Relaxed structures from a DFT study of the aqueous cleavage of the In-O bond of In(OH)2(H2O)-OSn(OH)3 (a cluster model of an oxide of In, Ga, Zn or Sn, such as IGZO or ITO) by HF2⁻; 3 further explicit waters

They can include metastable forms and fragments. Learned potentials proposed many of the starting structures.

An intermediate (2 F, 14 H, 1 In, 10 O and 1 Sn atoms, charge -1, singlet), relaxed in B3LYP-D4 in a continuum of water:
28
pbc="F F F"
O 0.669 -1.881 1.71
Sn 0.691 -1.686 -0.372
O 2.009 -0.073 -0.109
O -0.567 -3.285 -0.674
O -1.031 -0.455 0.007
In -1.309 1.292 1.245
O 0.797 1.918 0.854
O -1.711 2.45 -0.651
O -0.621 -0.038 2.902
F -1.433 2.956 2.465
F -3.318 0.858 1.506
O -0.285 1.459 -2.633
O 0.561 -1.044 -2.355
O 2.245 -3.007 -0.652
H 1.562 -2.033 2.055
H 2.391 0.183 -0.963
H -1.485 -3.014 -0.519
H 1.256 2.201 1.66
H -1.175 2.07 -1.419
H 1.338 1.122 0.465
H -0.056 0.416 3.547
H -1.509 -0.329 -0.827
H 0.031 0.511 -2.522
H 0.035 -1.666 -2.88
H -2.641 2.412 -0.929
H 0.518 1.983 -2.771
H -0.05 -0.792 2.483
H 3.087 -2.528 -0.624

An intermediate (2 F, 14 H, 1 In, 10 O and 1 Sn atoms, charge -1, singlet), relaxed in B3LYP-D4 in a continuum of water:
28
pbc="F F F"
O 1.999 -0.238 3.698
Sn 1.301 -0.077 1.803
O 2.973 0.881 1.281
O -0.331 1.044 2.201
O 0.567 0.341 -0.306
In -1.586 -0.587 -1.186
O -1.104 -2.315 -0.082
O -0.502 -1.114 -2.933
O -2.392 0.349 0.732
F -3.528 -1.108 -1.736
F -1.829 1.383 -1.926
O 0.072 2.832 -0.924
O 1.958 -0.641 -2.25
O 1.052 -1.996 1.397
H 1.446 -0.84 4.22
H 2.972 1.114 0.339
H -0.473 1.122 3.159
H -1.814 -2.501 0.549
H -0.664 -2.05 -3.125
H 1.055 -0.923 -2.619
H -1.643 0.646 1.336
H 1.223 -0.013 -1.001
H 0.491 1.336 -0.474
H -0.746 2.452 -1.342
H 2.409 -1.462 -2.001
H -0.238 3.343 -0.16
H -2.909 1.148 0.541
H 0.24 -2.125 0.81

An intermediate (2 F, 14 H, 1 In, 10 O and 1 Sn atoms, charge -1, singlet), relaxed in B3LYP-D4 in a continuum of water:
28
pbc="F F F"
O 1.528 0.327 2.618
Sn -0.1 -0.69 1.914
O -0.162 -2.158 3.33
O 1.139 -1.635 0.554
O -0.093 0.992 0.136
In -0.665 0.633 -2.166
O -2.435 -0.332 -1.225
O 0.245 -1.388 -1.834
O 1.181 1.496 -2.709
F -1.331 0.07 -4.048
F -1.679 2.439 -2.044
O -1.367 0.699 2.716
O 2.259 1.943 -0.379
O -1.705 -1.524 0.903
H 2.956 1.301 -0.178
H 1.666 0.885 -3.285
H 2.049 -1.306 0.629
H -3.116 0.318 -0.988
H 0.969 -1.557 -2.457
H -1.513 -2.439 0.643
H 2 1.778 -1.343
H -2.282 0.384 2.659
H 1.251 1.011 3.248
H 0.847 1.383 0.086
H -2.169 -0.808 -0.35
H -0.66 1.703 0.484
H 0.546 -2.031 3.98
H 0.644 -1.492 -0.894

An intermediate (2 F, 14 H, 1 In, 10 O and 1 Sn atoms, charge -1, singlet), relaxed in B3LYP-D4 in a continuum of water:
28
pbc="F F F"
O 2.412 -0.518 0.665
Sn 1.119 0.25 2.134
O -0.25 1.037 3.459
O 2.201 2.006 2.181
O -0.04 1.096 0.507
In -0.536 0.293 -1.416
O -1.22 -0.767 -3.268
O -1.19 -1.531 -0.35
O 1.44 -0.677 -1.646
F 0.016 1.954 -2.506
F -3.591 -0.068 -3.319
O -0.022 -1.492 1.88
O -2.647 1.032 -1.305
O 2.148 -0.681 3.659
H 2.801 -1.355 0.962
H -0.944 1.506 2.973
H 2.977 1.922 1.606
H -2.214 -0.527 -3.407
H -0.958 -2.347 -0.82
H -3.159 0.618 -2.096
H 1.899 -0.637 -0.707
H 0.163 2.043 0.44
H -0.746 -0.471 -4.061
H -3.096 0.737 -0.497
H -0.723 -1.571 0.583
H -0.676 -1.565 2.591
H 2.024 -0.21 -2.264
H 2.811 -0.074 4.023

The products' complex (2 F, 14 H, 1 In, 10 O and 1 Sn atoms, charge -1, singlet), relaxed in B3LYP-D4 in a continuum of water:
28
pbc="F F F"
O 1.759 0.315 0.622
Sn 1.404 1.557 -1.036
O 0.564 -0.117 -2.003
O 3.293 1.036 -1.721
O -0.497 1.942 -0.232
In -1.72 -1.723 0.855
O -1.666 0.415 1.37
O 0.453 -1.74 1.177
O -1.526 -1.278 -1.286
F -1.623 -3.769 0.59
F -3.781 -1.655 0.778
O 2.086 3.206 0.013
O -1.872 -2.013 3.13
O 0.981 2.746 -2.684
H -1.055 -2.373 3.515
H -0.639 -0.787 -1.573
H 3.442 1.454 -2.583
H -1.268 0.583 2.239
H 0.898 -2.475 0.727
H -1.17 1.041 0.686
H -2.261 -0.745 -1.628
H 3.045 3.283 -0.103
H 1.949 0.836 1.416
H -2.576 -2.629 3.395
H -1.101 2.304 -0.897
H 0.986 -0.864 0.934
H 1.247 -0.736 -2.301
H 0.645 2.186 -3.4

The reactants' complex (2 F, 14 H, 1 In, 10 O and 1 Sn atoms, charge -1, singlet), relaxed in B3LYP-D4 in a continuum of water:
28
pbc="F F F"
O -2.125 -0.05 -0.55
Sn -0.608 0.045 -1.962
O -1.729 1.168 -3.253
O 1.095 0.333 -3.059
O 0.641 -1.016 -0.533
In 0.553 -1.03 1.58
O -0.32 0.722 2.518
O -1.527 -1.737 1.239
O 1.048 -2.603 2.786
F -1.592 2.141 0.993
F 2.358 1.887 0.032
O 2.473 0.083 1.663
O -1.153 -1.743 -2.797
O 0.063 1.888 -0.955
H -2.121 0.767 -0.002
H -2.655 1.17 -2.969
H -0.871 1.345 1.88
H 0.349 1.282 2.945
H -2.106 -1.644 2.012
H 1.563 -0.955 -0.833
H 1.935 -2.464 3.151
H 3.234 -0.481 1.452
H 2.464 0.86 0.956
H 1.01 1.87 -0.569
H -0.724 -2.474 -2.327
H -1.885 -1.092 0.509
H 1.178 -0.373 -3.718
H -0.548 2.102 -0.19
